First-principles data

We ran ωB97M-V/SMD//B3LYP-D4 on the first intermediate in the aqueous cleavage of the Si-N bond of SiCl(OH)2-NHSiH3 (a cluster model of nitride with leftover Cl) by HF2⁻ with NH4⁺ (3 further explicit waters, etchant at 1 mol/L, its parts already together, associative path; at this point: adduct) and found that its Si-N WBO (bond to leaving group) is 0.72, its IAO partial charge of the central Si is 1.77 e, its intrinsic atomic orbital (IAO) charge of the departing nitrogen is -1.17 e and its Wiberg bond index of the newly formed Si–F bond is 0.46.